Computed values

## cubic ZnCu₂Ti [Fm-3m]
DFT (LDA) results
atomic volume: 12.4 Å^3/atom

## trigonal Sn₂Pb₃MgS₆ [P3m1]
DFT-PBEsol results
Hill shear modulus: 32.50 GPa
isotropic Young's modulus in the Voigt–Reuss–Hill (VRH) scheme: 83.15 GPa
C11: 99.43 GPa
C12: 38.44 GPa
C13: 48.56 GPa
C33: 95.17 GPa

## orthorhombic AlHf₂Si₂ [Immm], -0.8% (010) biaxial strain
HSE03 results
electronic density of states near the Fermi level (within about 0.2 eV): 0.348 states/eV per atom
strain energy Es: 1.773 meV per atom
average in-plane normal stress (+ tensile, − compressive): -2.193 GPa

## Ag3SbTe3 [R3c]
HISS+SOC results
calculated direct band gap: 1.744 eV

## tetragonal CdMgGe₂P₄ [I-4], in the unit cell of MgCdSi₂P₄
DFT (LDA) results
calculated direct band gap: 1.205 eV

## trigonal KAsS₂ [P-3m1]
WC results
harmonic mean of the directional hole effective masses: 0.923 mₑ

## rhombohedral TaO [R-3m], under 16 GPa
DFT-r2SCAN results
electronic density of states near the Fermi level (within about 0.2 eV): 0.379 states/eV per atom
⟨vF⟩: 8.621 10⁵ m/s

## tetragonal Zr₂Sc [I4/mmm]
DFT-PBEsol results
C33: 102.0 GPa
C44: 39.53 GPa
direction-averaged Drude plasma frequency: 4.077 eV
ωp (basal plane): 4.326 eV
Drude plasma energy ħω_p along the c axis: 3.526 eV
⟨ρλ⟩ (orientational average): 9.584 10⁻¹⁶ Ω m²

## Cd5ZnSe4Te2 [P3m1]
PET-OMat-S (machine-learned potential) results
minimum optical phonon frequency ω_min at the Γ point (imaginary modes negative): 20.82 1/cm
average lattice thermal conductivity at 300 K: 1.913 W/m·K
basal-plane (⊥ c) lattice thermal conductivity at T = 300 K: 1.880 W/m·K
κL along the c axis at 300 K: 1.978 W/m·K
average κL at 300 K (isotopically pure): 1.930 W/m·K

## rhombohedral Zn₂Mg₃O₅ [R-3m], +1.6% (0001) biaxial strain
DFT-r2SCAN results
strain energy Es: 5.543 meV per atom
average in-plane normal stress (+ tensile, − compressive): 5.937 GPa

## rhombohedral ZnCd₂MgO₄ [R3m]
AM05+U results
remark: doubtful: the gap is so narrow that the bands may be inverted
electron band mass: 0.12 mₑ

## monoclinic LiS₈ [C2/m]
r2SCAN+D3(BJ) results
minimum optical phonon frequency ω_min at the Γ point (imaginary modes negative): -80.34 1/cm

## trigonal Fe₂CaAs₂ [P-3m1]
PET-OMat-S (machine-learned potential) results
remark: not the ground state
minimum optical phonon frequency ω_min at the Γ point (imaginary modes negative): 96.13 1/cm

## orthorhombic Ga₂Al₂SbAs₃ [Pmm2], +0.75% (001) biaxial strain
DFT-HSE06 results
unit-cell edge length a: 4.137 Å
unit cell dimension b: 4.138 Å
length of lattice vector c: 11.50 Å
crystal density: 4.554 g/cm^3
mean NN distance: 2.502 Å
minimum first-shell distance around Sb: 2.611 Å

## chalcopyrite ZnGeP2 [I-42d]
PBEsol on HSE06 bands + SOC results
direction-averaged μe at 300 K: 383.7 cm²/(V s)
in-plane (basal) electron mobility at 300 K: 330.3 cm²/(V s)
electron mobility μe in the c direction at 300 K: 490.5 cm²/(V s)
average electron mobility in the strained plane at 300 K: 330.3 cm²/(V s)
electron drift mobility at 300 K, perpendicular to the strain plane: 490.5 cm²/(V s)
hole mobility μh at 300 K (averaged over directions): 449.3 cm²/(V s)
measured: hole mobility 20 cm²/(V s) (chalcopyrite)

## tetragonal Sn₅S₄Se [I4/mmm]
DFT-r2SCAN results
crystal density: 5.310 g/cm^3
mean NN distance: 2.872 Å
unit-cell edge length a: 4.138 Å
length of lattice vector c: 29.25 Å
mean bond length between the Sn site and its 6 nearest neighbours: 2.926 Å